formula; symmetry; theory; remark; result
Sr2Ir3Ga9; C2/c; r2SCAN, for the best-conducting or the mean polarisation; above a zero of ε1 at 1.89 eV that is too damped to count; first plasmon energy Ep (best-conducting or mean polarisation) 14.93 eV
pyrite-type MgTe2; -; G0W0 from HSE06 with spin-orbit coupling; -; "E_inv (G0W0, negative for inverted bands) 2.19 eV; class margin from G₀W₀ quasiparticle energies 2.19 eV"
KLi2As; Pmmn; r2SCAN+rVV10; -; "shear modulus of elasticity 15 GPa; Young's modulus (Y) 37 GPa"
(10-10) Rh7B3 surface; P6_3mc; r²SCAN; -; work function 4.77 eV
CaCdSeS; P3m1; AMSET without the carriers' screening of phonons (r2SCAN's bands fitted to HSE06's, with spin-orbit coupling); -; "μh (AMSET, 900 K) 3 cm² V⁻¹ s⁻¹; p-type PF_max (AMSET, 900 K) 5.9 μW/(cm K²); p-type Seebeck coefficient S (10¹⁹ cm⁻³, 900 K, AMSET) 500 uV/K; maximum p-type thermoelectric figure of merit at 900 K (assumed κL) 0.41; AMSET-calculated p-type mobility at 900 K along the axis with the second-highest mobility 1 cm² V⁻¹ s⁻¹; 1/τ_POP (holes, pure crystal, 900 K) 546.0 per ps"
NiAu2GeO4; P2/m; r2SCAN+U; -; "highest magnetic moment on any atom 1.68 Bohr magnetons; Js 0.00 T; E(lowest non-FM order) − E(FM) -5 meV per magnetic atom"
La3BiTe2; Cmmm; r²SCAN; -; "Ep,mid/Ep,max of the three principal plasma energies 0.99; fraction of incident solar radiation absorbed by a flat surface 62 %; luminous transmittance in daylight (10 nm film) 57 %; plasmonic quality factor −ε1/ε2 at 633 nm 0.00; reflectance at 633 nm 26 %; reflectance difference between polarizations at 633 nm 2 points"
MnInTeO6; Pc; r2SCAN+U; -; "r2SCAN+U BTE phonon MFP at 50% thermal conductivity accumulation at 300 K 46.3 nm; Γ_4ph/Γ_total of heat-carrying phonons at 300 K (r2SCAN+U, BTE) 3.8 %"
CaPd2O4; I4_1/a; Meep, on r2SCAN; -; "extinction ratio of the wire grid at 248 nm 13.9 dB; 248 nm transmittance as a wire-grid polarizer 41 %"
Sc2Te; Pnma; r²SCAN; -; atomic volume 23.7 Å³ per atom
Mn3Os13; Amm2; r²SCAN; -; atomic volume 13.9 Å³ per atom
ScAs3S6; R-3; DEVSIM, from AMSET on HSE06's bands; -; nFET on-current Ion 271 μA/μm
CaZr2Rh3; P4/mmm; r²SCAN; -; "shear modulus of elasticity 43 GPa; Young's modulus (Y) 115 GPa"
BiAl2Se4; P4/nnc; HSE06+D3; -; "theoretical direct band gap 3.04 eV; mass density 5.44 g/cm3; energy above the convex hull of competing phases -16 meV/atom"
Zr3NbO; P4/mbm; r²SCAN; -; "mass density 7.08 g/cm3; cohesive energy (E_coh) 6.41 eV atom⁻¹; D(EF) 0.719 per eV per atom"
HfMoO4; C2/m; HSE06; -; theoretical energy band gap 1.29 eV